Simulation summary

- TaNb14Ge in P4/mmm: r²SCAN 5d-projected local density of states at the Fermi level per eV per tantalum atom 0.92, 4d-projected local density of states at the Fermi level per eV per niobium atom 1.09, 4s-projected local density of states at the Fermi level per eV per germanium atom 0.13, 4p-projected local density of states at the Fermi level per eV per germanium atom 0.34
- La2MnFeSi4 in Amm2: r²SCAN 5d-projected local density of states at the Fermi level per eV per lanthanum atom 0.33, 4f-projected local density of states at the Fermi level per eV per lanthanum atom 0.084, 3d-projected local density of states at the Fermi level per eV per manganese atom 0.66, 3d-projected local density of states at the Fermi level per eV per iron atom 0.85, 3p-projected local density of states at the Fermi level per eV per silicon atom 0.14